Computed values

PBEsol run on HfZrCN (P3m1), neutral H interstitial, 36-atom cell finished: D(E) averaged from about 0.4 eV below to about 0.4 eV above E_F = 0.292 states/eV per atom
LDA run on TiSiC2 (R3m, #160), neutral titanium self-interstitial, relative to the pure elements, supercell of 28 atoms (remark: doubtful: it includes the strain energy of another functional's geometry) finished: formation enthalpy = 1.21 eV
r2SCAN run on HfGeTe4 (Cmc2_1, #36), (110) slab, d_slab = 7.7 Å (remark: doubtful: it includes the strain energy of another functional's geometry) finished: surface energy per unit area = 0.56 J m-2
HSEsol run on SnSeO4 (Pnma), Fe substituting for Sn, 1 in 4 (remark: doubtful) finished: theoretical largest spacing between adjacent energy levels near the Fermi level = 2.814 eV
PBE+D3(BJ) run on ordered W0.5Mo0.5Te2 (Pm, #6), nanosheet, 2 layers thick finished: DOS at E_F = 0.186 states/eV per atom
B3LYP run on ordered Hf0.5Ti0.5O2 (C2/m, #12), (100) slab, d_slab = 6.1 Å finished: theoretical bandgap = 3.76 eV; vs experimental value: Hf0.5Ti0.5O2 (orthorhombic, Pbcn): optical gap 3.42 eV (film, annealed, indirect allowed transition, XPS Hf:Ti 0.38:0.62, optical absorption)
PBE+D3(BJ) run on Cu2TeS2Se2 (Fmm2) finished: lattice parameter a = 7.605 Å, cell length b = 7.752 Å, cell length c = 10.81 Å, density ρ = 4.971 g/cc, nearest-neighbor distance averaged over all atoms = 2.377 Å, mean interlayer spacing ⟨d⟩ = 5.403 Å
r2SCAN run on ordered Sb2Se1.5Te1.5, substitutional sulfur impurity at the selenium site (6-fold site) in a sheet, 1 in every 6 substituted finished: ionization potential = 5.32 eV
PBEsol run on LaYTa2O8 (P2, #3), substitutional zirconium impurity at the tantalum site (site 1 of 2), 1 in every 4 substituted finished: lattice parameter a = 5.222 Å, cell length b = 5.535 Å, cell length c = 5.403 Å, average bond length at the dopant site (6 nearest neighbors) = 2.121 Å, relative variation of the volume per atom = 0.674 %
PET-MAD-S 1.6 (machine-learned potential) run on Cd3S2Se (P3m1, #156) finished: heat of formation = -0.80 eV per atom
PBEsol run on IrSn2 (Fm-3m, #225) finished: lattice parameter a = 6.347 Å; vs experimental value: a = 6.338 Å (fluorite type)
LDA run on wurtzite GaAs (P63mc), Pb substituting for Ga, 1 in 24 (remark: doubtful: it includes the strain energy of another functional's geometry) finished: energy of substitution = 1.56 eV
SevenNet-0 (machine-learned potential) run on YAlN2 (R3m), (11-20) surface, 6.8 Å film finished: surface energy per unit area = 0.63 J m-2
r2SCAN run on HfZr3CN3 (R3m, #160), neutral hafnium on the zirconium site (site 3 of 3), relative to the pure elements, supercell of 32 atoms finished: formation enthalpy = -0.10 eV
PBEsol run on rocksalt hafnium nitride (Fm-3m, #225) finished: D(E) averaged from about 0.4 eV below to about 0.4 eV above E_F = 0.304 states/eV per atom
r2SCAN run on Li2TaNbO6 (R3) finished: volume = 10.5 Å³/atom
HSE06+D3(BJ) run on Cd2ZnS3 (P3m1, #156), (11-20) slab, d_slab = 4.1 Å finished: theoretical bandgap = 3.31 eV
PBE run on sodium tetraselenophosphate (P-42_1c, #114), (100) slab, d_slab = 14.7 Å finished: nearest-neighbor distance averaged over all atoms = 2.515 Å, z_max − z_min of the slab's atomic positions = 13.97 Å, separation of the closest pair of atoms = 2.215 Å
SevenNet-l3i5+D3(BJ) (machine-learned potential) run on BiSb5Se2Te7 (Cm, #8), nanosheet, 1L nanosheet finished: energy of cleavage = 0.42 J m-2
MACE-MPA-0 (machine-learned potential) run on rock-salt RbH (Fm-3m), neutral H vacancy, 32-atom cell, H-rich finished: formation enthalpy = 0.68 eV
revPBE run on Sc2TaNbN4O2 (Amm2, #38) (remark: doubtful) finished: average electron effective mass = 0.44 mₑ
PBE run on bismuth antimonide (R3m, #160), (11-20) slab, d_slab = 4.5 Å finished: surface energy per unit area = 0.23 J m-2
LDA run on YVSi2 (Pmc21), (010) surface, 16.1 Å film finished: D(E) averaged from about 0.2 eV below to about 0.2 eV above E_F = 0.725 states/eV per atom
PBE run on LaY2ScO6 (R3, #146) finished: density ρ = 5.253 g/cc, nearest-neighbor distance averaged over all atoms = 2.191 Å, lattice parameter a = 5.819 Å, cell length c = 14.80 Å, mean Y–neighbor distance (6 nearest neighbors) = 2.297 Å, mean La–neighbor distance (6 nearest neighbors) = 2.481 Å